Calculated properties

formula & case & functional & remark & highest filled level relative to the wurtzite phase's (aligned at the anions) [eV] & lowest empty level relative to the wurtzite phase's (aligned at the anions) [eV] \\
\hline
rock salt Al0.67Sc0.33N with Ga on 50% of the cation sites & stress-free, one quasi-random Ga24Sc16Al8N48 cell & HSE06 on r²SCAN+rVV10 geometries & not checked against measurements & 0.69 & -0.33 \\
rock-salt AlN doped with 25 at.% Cr (cation basis) & stress-free, one quasi-random Al36Cr12N48 cell & HSE06 on r²SCAN+rVV10 geometries & not checked against measurements; an electronic state is unsure & -1.21 & 0.69 \\
zinc blende AlN with Sc on 12.5% of the cation sites & stress-free, one quasi-random Al42Sc6N48 cell & HSE06 on r²SCAN+rVV10 geometries & not checked against measurements & -0.24 & -1.21 \\
rock salt Al0.83Sc0.17N with In on 4.17% of the cation sites & stress-free, one quasi-random Al38Sc8In2N48 cell & HSE06 on r²SCAN+rVV10 geometries & not checked against measurements & 0.97 & -0.41 \\
rock-salt GaN doped with 50 at.% Sc (cation basis) & stress-free, one quasi-random Ga24Sc24N48 cell & HSE06 on r²SCAN+rVV10 geometries & not checked against measurements & 1.04 & 0.09 \\
zb-GaN with 18.8% of the cations replaced by Zn and 6.25% of the N sites left vacant for charge compensation & stress-free, one quasi-random Ga39Zn9N45 cell & HSE06 on r²SCAN+rVV10 geometries & not checked against measurements & -0.11 & 0.01 \\
ZB Al$_{0.67}$Sc$_{0.33}$N:Mg,O (2.08% of cations replaced by Mg, 2.08% of anions by O) & stress-free, one quasi-random Al31Sc16MgN47O cell & HSE06 on r²SCAN+rVV10 geometries & not checked against measurements & -0.14 & -0.82 \\
rock salt GaN with Sc on 8.33% of the cation sites & stress-free, one quasi-random Ga44Sc4N48 cell & HSE06 on r²SCAN+rVV10 geometries & not checked against measurements & 0.36 & -1.03 \\